First-principles data

NbNiB2 (Pnma), (001) surface, thickness t = 12.2 Å by HSE06 → work function 4.6 eV
ScPd4Au5 (P-1), (001) surface, thickness t = 18.2 Å by HSE06 → work function 4.8 eV
TaCoTe2 (P21/c), ultrathin sheet, number of layers: 2 by LDA → work function 4.6 eV
Nb2Co3Sn (P63/mmc), (10-10) surface, thickness t = 8.6 Å by LDA → work function 4.1 eV
CdSnZn2Te4 (C2/m), (100) surface, thickness t = 13.7 Å by HSE06 (remark: doubtful) → work function 4.6 eV
CaPtAl2, (11-20)-oriented slab, slab thickness of about 9 Å, surface indexed in the ordered cell by HISS → work function 4.0 eV
Mg2Sn5 (P4/mbm), (100) surface, thickness t = 15.6 Å by WC → work function 3.9 eV
Ir2Ni, (001) film, about 12 Å thick ({110} on the underlying cubic axes) by HSE06 → work function 4.6 eV
Hf3RhCu2, (110)-oriented slab, ≈9-Å-thick layer, film plane {110} in the underlying cubic frame, outermost Cu exchanged for Ag by r2SCAN → work function 4.3 eV
Cu3BiSe4 (Pmn21), (010) surface, 13.7 Å film by HSE06 → work function 5.1 eV
Zr2NbPd (P4/mmm), (110) surface, thickness t = 4.7 Å by HISS → work function 3.8 eV
Hf2AlN MAX phase (P63/mmc), (11-20) surface, thickness t = 7.9 Å by r2SCAN+SOC → work function 3.3 eV